Calculated properties

* orthorhombic ordered Ta$_{1.5}$Nb$_{0.5}$O$_5$ (space group Amm2), under an applied pressure of 4.5 GPa: DFT-PBEsol a-axis length 7.024 angstrom, lattice constant b 7.016 angstrom, lattice parameter c 9.259 angstrom, D$_{calc}$ 5.792 g/cm3, average distance from each atom to its closest neighbor 1.853 angstrom, minimum first-shell distance around Nb 1.843 angstrom